Simulation summary

Q: What does r2SCAN+SOC give for Ca2 Li1 Sc1 Se4 [#10]?
A: The r2SCAN gap with the coupling is 1.14 eV.

Task: estimate the r2SCAN+SOC result for Ca3 S2 Se1 [#71].
Answer: r2SCAN gap with the coupling 2.57 eV